Calculated properties

Within r²SCAN+rVV10, Li2Mg(CO3)2 in C2/m is found to have a net magnetization of 0.0 μB per atom.
Within r2SCAN, LuScIr6B4 in P6/mmm is found to have a net magnetization of 0.0 μB per atom.
Within r2SCAN, RbXeF3 in P63/mmc is found to have a net magnetization of 0.0 μB per atom.
Within r2SCAN, Li4Ag2F11 in P-1 (remark: the magnetic order is undecided) is found to have a net magnetization of 0.1 μB per atom.
Within r²SCAN+rVV10, HfI2Br2 in P2/c is found to have a net magnetization of 0.0 μB per atom.
Within PBEsol, Sr3MoO6 in P21/c is found to have a net magnetization of 0.0 μB per atom.
Within PBE, Cs4CrS4 in P-421c is found to have a net magnetization of 0.0 μB per atom.
Within r2SCAN, YCuGa in P63/mmc is found to have a net magnetization of 0.0 μB per atom.
Within PBE, Cs3PO4 in P21/m is found to have a net magnetization of 0.0 μB per atom.
full-Heusler Fe2NbAl in Fm-3m was studied in PBE, where its net magnetization equals 0.0 μB per atom.
Within PBE, CaMg2Sb2 in P-3m1 is found to have a net magnetization of 0.0 μB per atom.
NH4PF4 in C2/m was studied in r²SCAN+D4, where its net magnetization equals 0.0 μB per atom.
Within HSE06, ReO3-type UO3 is found to have a net magnetization of 0.0 μB per atom.
YFeH3 in Pm-3m was studied in PBE, where its net magnetization equals 0.0 μB per atom.
Within r2SCAN, LaNiP in P-6m2 is found to have a net magnetization of 0.0 μB per atom.
NdSn4Sb4 in R-3m was studied in PBEsol (remark: 4f moments left out), where its net magnetization equals 0.0 μB per atom.